Calculated properties

nickel (111) surface with adsorbed SiH, A = 0.85 nm² by r²SCAN+rVV10//rev-vdW-DF2 (remark: not checked against measurements; at best metastable in rev-vdW-DF2; lies above a mixture of thinner and denser layers in rev-vdW-DF2) → ΔE$_{f}$ per adsorbate at 16.5 nm^-2 vs. SiH$_{4}$(g) and H$_{2}$(g), mean -0.51 eV
atomic nitrogen adsorbed as a layer on Hf/N-terminated HfN(100), A = 1.03 nm² by optB88-vdW//rev-vdW-DF2 (remark: not checked against measurements; the program warned about an electronic state) → mean energy of formation per adsorbate from N$_{2}$(g) at 1.0 per nm² 0.19 eV
atomic oxygen adsorbed as a layer on Si-terminated tetragonal WSi$_{2}$(112), A = 1.24 nm² by rev-vdW-DF2 (remark: not checked against measurements; the surface itself rearranges; lies above a mixture of thinner and denser layers in rev-vdW-DF2) → mean energy of formation per adsorbate from O$_{2}$(g) at 7.2 per nm² -3.52 eV, mean energy of formation per adsorbate from O$_{2}$(g) at 9.6 per nm² -3.69 eV
layer of Me-amd* on Ru(0001), 1.59 nm² cell, Me-amd: N,N'-dimethylacetamidinate by RPBE//rev-vdW-DF2 (remark: not checked against measurements) → average formation energy per adsorbate at a coverage of 0.6 nm⁻², relative to gas-phase CH$_{4}$, NH$_{3}$ and H$_{2}$ 4.85 eV, average formation energy per adsorbate at a coverage of 1.3 nm⁻², relative to gas-phase CH$_{4}$, NH$_{3}$ and H$_{2}$ 4.97 eV, average formation energy per adsorbate at a coverage of 1.9 nm⁻², relative to gas-phase CH$_{4}$, NH$_{3}$ and H$_{2}$ 5.06 eV, average formation energy per adsorbate at a coverage of 2.5 nm⁻², relative to gas-phase CH$_{4}$, NH$_{3}$ and H$_{2}$ 5.18 eV, average formation energy per adsorbate at a coverage of 3.1 nm⁻², relative to gas-phase CH$_{4}$, NH$_{3}$ and H$_{2}$ 5.41 eV, average formation energy per adsorbate at a coverage of 3.8 nm⁻², relative to gas-phase CH$_{4}$, NH$_{3}$ and H$_{2}$ 5.78 eV
an adlayer of atomic I on Ni/Si-terminated NiSi(010) (axes b < a < c), 1.16 nm² cell by rev-vdW-DF2 (remark: not checked against measurements) → mean energy of formation per adsorbate from I2(g) at 0.9 per nm² -1.58 eV, mean energy of formation per adsorbate from I2(g) at 1.7 per nm² -1.58 eV, mean energy of formation per adsorbate from I2(g) at 2.6 per nm² -1.60 eV, mean energy of formation per adsorbate from I2(g) at 3.5 per nm² -1.59 eV, mean energy of formation per adsorbate from I2(g) at 4.3 per nm² -1.58 eV, mean energy of formation per adsorbate from I2(g) at 5.2 per nm² -1.56 eV
C adlayer on the mixed Al/Rh-terminated RhAl(110) surface, A = 1.01 nm² by r²SCAN+rVV10//rev-vdW-DF2 (remark: not checked against measurements) → ΔE$_{f}$ per adsorbate at 1.0 nm^-2 vs. CH$_{4}$(g) and H$_{2}$(g), mean 3.01 eV, ΔE$_{f}$ per adsorbate at 4.0 nm^-2 vs. CH$_{4}$(g) and H$_{2}$(g), mean 3.10 eV, ΔE$_{f}$ per adsorbate at 5.9 nm^-2 vs. CH$_{4}$(g) and H$_{2}$(g), mean 3.39 eV
an adlayer of OH on Si-terminated CoSi2(111), 1.12 nm² cell by rev-vdW-DF2 (remark: not checked against measurements) → ΔE$_{f}$ per adsorbate at 0.9 nm^-2 vs. H$_{2}$O(g) and H$_{2}$(g), mean -0.70 eV
Al-covered Mo(111) surface (atomic Al adlayer), A = 1.2 nm² by rev-vdW-DF2 (remark: not checked against measurements; at best metastable in rev-vdW-DF2) → E$_{f}$ per adsorbate at 17.5 nm⁻² (average, referenced to bulk Al) -0.76 eV
an adlayer of atomic F on Cu(111), 0.9 nm² cell by r²SCAN+rVV10//rev-vdW-DF2 → mean energy of formation per adsorbate from F$_{2}$(g) at 15.5 per nm² -2.68 eV, mean energy of formation per adsorbate from F$_{2}$(g) at 17.7 per nm² -2.48 eV
an adlayer of HCOO on Ir(111), 1.03 nm² cell by rev-vdW-DF2 → average formation energy per adsorbate at a coverage of 1.0 nm⁻², relative to gas-phase H$_{2}$O, CH$_{4}$ and H$_{2}$ 1.11 eV, average formation energy per adsorbate at a coverage of 2.9 nm⁻², relative to gas-phase H$_{2}$O, CH$_{4}$ and H$_{2}$ 1.06 eV, average formation energy per adsorbate at a coverage of 4.8 nm⁻², relative to gas-phase H$_{2}$O, CH$_{4}$ and H$_{2}$ 1.04 eV, average formation energy per adsorbate at a coverage of 5.8 nm⁻², relative to gas-phase H$_{2}$O, CH$_{4}$ and H$_{2}$ 1.04 eV, average formation energy per adsorbate at a coverage of 6.8 nm⁻², relative to gas-phase H$_{2}$O, CH$_{4}$ and H$_{2}$ 1.04 eV, average formation energy per adsorbate at a coverage of 7.8 nm⁻², relative to gas-phase H$_{2}$O, CH$_{4}$ and H$_{2}$ 1.04 eV
tetragonal MoSi$_{2}$(112) slab with Si termination and a N(CH$_{3}$)$_{2}$ adsorbate layer, A = 1.24 nm² by rev-vdW-DF2 (remark: not checked against measurements; the surface itself rearranges) → average formation energy per adsorbate at a coverage of 5.6 nm⁻², relative to gas-phase CH$_{4}$, NH$_{3}$ and H$_{2}$ 1.15 eV, average formation energy per adsorbate at a coverage of 6.5 nm⁻², relative to gas-phase CH$_{4}$, NH$_{3}$ and H$_{2}$ 1.41 eV
N-terminated ε-TaN(10$\bar{1}$1) with an adsorbed layer of CH$_{3}$C, A = 1.12 nm² by RPBE//rev-vdW-DF2 (remark: not checked against measurements; the surface itself rearranges) → ΔE$_{f}$ per adsorbate at 10.7 nm^-2 vs. CH$_{4}$(g) and H$_{2}$(g), mean 3.25 eV
RuAl(100)-Al surface carrying an atomic Cl adlayer, A = 1.07 nm² by rev-vdW-DF2 (remark: not checked against measurements; a forced packing, past saturation) → mean energy of formation per adsorbate from Cl$_{2}$(g) at 14.9 per nm² -1.20 eV
adlayer of EtCp on Co(0001), A = 1.33 nm² by rev-vdW-DF2 (remark: not checked against measurements; at best metastable in rev-vdW-DF2; a forced packing, past saturation) → ΔE$_{f}$ per adsorbate at 4.5 nm^-2 vs. CH$_{4}$(g) and H$_{2}$(g), mean 6.75 eV
adsorbed layer of CH on Si-terminated C54-TiSi$_{2}$(111), A = 1.36 nm² by RPBE//rev-vdW-DF2 (remark: not checked against measurements; the surface itself rearranges) → ΔE$_{f}$ per adsorbate at 5.1 nm^-2 vs. CH$_{4}$(g) and H$_{2}$(g), mean 1.56 eV, ΔE$_{f}$ per adsorbate at 8.8 nm^-2 vs. CH$_{4}$(g) and H$_{2}$(g), mean 1.72 eV, ΔE$_{f}$ per adsorbate at 11.0 nm^-2 vs. CH$_{4}$(g) and H$_{2}$(g), mean 1.81 eV, ΔE$_{f}$ per adsorbate at 11.7 nm^-2 vs. CH$_{4}$(g) and H$_{2}$(g), mean 1.96 eV
adlayer of Me-amd on Sc/Si-terminated ScSi(010) (axes c < a < b), 1.16 nm² cell, Me-amd: N,N'-dimethylacetamidinate by rev-vdW-DF2 (remark: not checked against measurements) → average formation energy per adsorbate at a coverage of 0.9 nm⁻², relative to gas-phase CH$_{4}$, NH$_{3}$ and H$_{2}$ 2.00 eV, average formation energy per adsorbate at a coverage of 1.7 nm⁻², relative to gas-phase CH$_{4}$, NH$_{3}$ and H$_{2}$ 1.92 eV, average formation energy per adsorbate at a coverage of 2.6 nm⁻², relative to gas-phase CH$_{4}$, NH$_{3}$ and H$_{2}$ 1.92 eV, average formation energy per adsorbate at a coverage of 3.4 nm⁻², relative to gas-phase CH$_{4}$, NH$_{3}$ and H$_{2}$ 1.92 eV
an adlayer of Me-amd on Co/Si-terminated CoSi(100), 1.17 nm² cell, Me-amd: N,N'-dimethylacetamidinate by r²SCAN+rVV10//rev-vdW-DF2 (remark: not checked against measurements; the slab's lower magnetic state isn't used) → average formation energy per adsorbate at a coverage of 0.9 nm⁻², relative to gas-phase CH$_{4}$, NH$_{3}$ and H$_{2}$ 2.80 eV, average formation energy per adsorbate at a coverage of 1.7 nm⁻², relative to gas-phase CH$_{4}$, NH$_{3}$ and H$_{2}$ 2.84 eV, average formation energy per adsorbate at a coverage of 2.6 nm⁻², relative to gas-phase CH$_{4}$, NH$_{3}$ and H$_{2}$ 2.87 eV, average formation energy per adsorbate at a coverage of 3.4 nm⁻², relative to gas-phase CH$_{4}$, NH$_{3}$ and H$_{2}$ 3.20 eV
overlayer of SiCl on Si-terminated Mo$_{3}$Si(110), A = 1.35 nm² by optB88-vdW//rev-vdW-DF2 (remark: not checked against measurements) → average formation energy per adsorbate at a coverage of 0.7 nm⁻², relative to gas-phase SiH$_{4}$, HCl and H$_{2}$ -1.42 eV, average formation energy per adsorbate at a coverage of 3.0 nm⁻², relative to gas-phase SiH$_{4}$, HCl and H$_{2}$ -1.50 eV, average formation energy per adsorbate at a coverage of 4.4 nm⁻², relative to gas-phase SiH$_{4}$, HCl and H$_{2}$ -1.45 eV, average formation energy per adsorbate at a coverage of 5.9 nm⁻², relative to gas-phase SiH$_{4}$, HCl and H$_{2}$ -1.39 eV, average formation energy per adsorbate at a coverage of 7.4 nm⁻², relative to gas-phase SiH$_{4}$, HCl and H$_{2}$ -1.31 eV, average formation energy per adsorbate at a coverage of 8.9 nm⁻², relative to gas-phase SiH$_{4}$, HCl and H$_{2}$ -1.19 eV
atomic Si on the Si/Ti-terminated Ti$_{5}$Si$_{3}$(0001) surface, A = 1.44 nm² by r²SCAN+rVV10//rev-vdW-DF2 (remark: not checked against measurements; lies above a mixture of thinner and denser layers in rev-vdW-DF2; run without spin, with rev-vdW-DF2's change with spin added) → ΔE$_{f}$ per adsorbate at 14.6 nm^-2 vs. SiH$_{4}$(g) and H$_{2}$(g), mean -0.29 eV
overlayer of N(CH$_{3}$)$_{2}$ on Al-terminated Al$_{3}$Ta(110), A = 1.4 nm² by rev-vdW-DF2 (remark: not checked against measurements; a forced packing, past saturation) → average formation energy per adsorbate at a coverage of 6.5 nm⁻², relative to gas-phase CH$_{4}$, NH$_{3}$ and H$_{2}$ 1.64 eV
adlayer of CoCp on Al/Co-terminated CoAl(110), A = 1.6 nm² by rev-vdW-DF2 (remark: not checked against measurements) → average formation energy per adsorbate with respect to solid Co, CH$_{4}$ gas and H$_{2}$ gas, 0.6 adsorbates/nm² 4.87 eV, average formation energy per adsorbate with respect to solid Co, CH$_{4}$ gas and H$_{2}$ gas, 2.5 adsorbates/nm² 4.94 eV, average formation energy per adsorbate with respect to solid Co, CH$_{4}$ gas and H$_{2}$ gas, 3.1 adsorbates/nm² 5.09 eV
an adlayer of CH3O on Si-terminated ZrSi2(021) (axes c < a < b), 0.92 nm² cell by RPBE//rev-vdW-DF2 (remark: not checked against measurements; the surface itself rearranges; at best metastable in rev-vdW-DF2; may be far too high, as forms that rebuild the surface were set aside) → average formation energy per adsorbate at a coverage of 12.0 nm⁻², relative to gas-phase CH$_{4}$, H$_{2}$O and H$_{2}$ 1.45 eV, average formation energy per adsorbate at a coverage of 13.1 nm⁻², relative to gas-phase CH$_{4}$, H$_{2}$O and H$_{2}$ 1.71 eV
adlayer of Cp on Si-terminated PtSi(011) (axes b < a < c), A = 1.58 nm² by rev-vdW-DF2 (remark: not checked against measurements) → ΔE$_{f}$ per adsorbate at 5.1 nm^-2 vs. CH$_{4}$(g) and H$_{2}$(g), mean 5.19 eV
tungsten (110) surface with adsorbed Al(CH$_{3}$), A = 1.14 nm² by RPBE//rev-vdW-DF2 (remark: not checked against measurements; lies above a mixture of thinner and denser layers in rev-vdW-DF2) → average formation energy per adsorbate with respect to solid Al, CH$_{4}$ gas and H$_{2}$ gas, 3.5 adsorbates/nm² -0.59 eV
Mo/N-terminated β-Mo$_{2}$N(001) covered with atomic oxygen, A = 1.08 nm² by RPBE//rev-vdW-DF2 (remark: not checked against measurements) → mean energy of formation per adsorbate from O$_{2}$(g) at 14.8 per nm² -2.28 eV, mean energy of formation per adsorbate from O$_{2}$(g) at 16.7 per nm² -2.23 eV
F-covered Rh(211) surface (atomic F adlayer), A = 1.07 nm² by optB88-vdW//rev-vdW-DF2 → mean energy of formation per adsorbate from F$_{2}$(g) at 0.9 per nm² -3.16 eV, mean energy of formation per adsorbate from F$_{2}$(g) at 3.7 per nm² -3.03 eV, mean energy of formation per adsorbate from F$_{2}$(g) at 5.6 per nm² -2.87 eV, mean energy of formation per adsorbate from F$_{2}$(g) at 7.5 per nm² -2.78 eV, mean energy of formation per adsorbate from F$_{2}$(g) at 9.4 per nm² -2.68 eV, mean energy of formation per adsorbate from F$_{2}$(g) at 13.1 per nm² -2.49 eV
adlayer of SiH on silicon-terminated RhSi (011) of MnP prototype (lattice constants b < a < c), A = 1.58 nm² by r²SCAN+rVV10//rev-vdW-DF2 (remark: not checked against measurements; at best metastable in rev-vdW-DF2) → ΔE$_{f}$ per adsorbate at 13.9 nm^-2 vs. SiH$_{4}$(g) and H$_{2}$(g), mean -0.27 eV
an adlayer of CHC on Al-terminated θ-CuAl2(001), 1.46 nm² cell by r²SCAN+rVV10//rev-vdW-DF2 (remark: not checked against measurements; the surface itself rearranges; the thin slab's top layer has slid) → ΔE$_{f}$ per adsorbate at 5.5 nm^-2 vs. CH$_{4}$(g) and H$_{2}$(g), mean 3.53 eV
an adlayer of Cp on Al/Ir-terminated IrAl(110), 1.02 nm² cell by rev-vdW-DF2 (remark: not checked against measurements; lies above a mixture of thinner and denser layers in rev-vdW-DF2) → ΔE$_{f}$ per adsorbate at 2.9 nm^-2 vs. CH$_{4}$(g) and H$_{2}$(g), mean 4.97 eV
Si-terminated IrSi(011) bearing a CHC adlayer (axes b < a < c), A = 1.57 nm² by optB88-vdW//rev-vdW-DF2 (remark: not checked against measurements; the surface itself rearranges; lies above a mixture of thinner and denser layers in rev-vdW-DF2) → ΔE$_{f}$ per adsorbate at 6.4 nm^-2 vs. CH$_{4}$(g) and H$_{2}$(g), mean 3.58 eV, ΔE$_{f}$ per adsorbate at 11.4 nm^-2 vs. CH$_{4}$(g) and H$_{2}$(g), mean 3.89 eV
acetylacetonate adlayer on the Al/Ni-terminated NiAl(110) slab, 1.64 nm² cell, acac: acetylacetonate by RPBE//rev-vdW-DF2 (remark: not checked against measurements; the surface itself rearranges; at best metastable in rev-vdW-DF2; may be far too high, as forms that rebuild the surface were set aside) → average formation energy per adsorbate at a coverage of 4.9 nm⁻², relative to gas-phase CH$_{4}$, H$_{2}$O and H$_{2}$ 7.59 eV
overlayer of CN on Si-terminated HfSi(210) (b < c < a setting), A = 1.07 nm² by optB88-vdW//rev-vdW-DF2 (remark: not checked against measurements; at best metastable in rev-vdW-DF2) → average formation energy per adsorbate at a coverage of 7.5 nm⁻², relative to gas-phase CH$_{4}$, NH$_{3}$ and H$_{2}$ 2.27 eV